Q: What does r2SCAN give for orthorhombic InSe (space group No. 58) (relaxed from P21/c) (remark: doubtful: it includes the strain energy of another functional's geometry)?
A: The total-energy difference E − E_Pnnm is -0.14 meV atom⁻¹.

Task: estimate the MACE-MPA-0 (machine-learned potential) result for trigonal FeTe2 (space group No. 164) (remark: doubtful: it includes the strain energy of another functional's geometry).
Answer: total-energy difference E − E_Pnnm 132.0 meV atom⁻¹

Q: What does LDA give for orthorhombic FeSb2 (space group No. 58) (input symmetry: Pnn2, No. 34) (remark: doubtful: it includes the strain energy of another functional's geometry)?
A: The total-energy difference E − E_Pnnm is 0.01 meV atom⁻¹.

Q: What does PBE give for cubic InS (space group No. 225) (remark: doubtful: it includes the strain energy of another functional's geometry)?
A: The total-energy difference E − E_Pnnm is 106.8 meV atom⁻¹.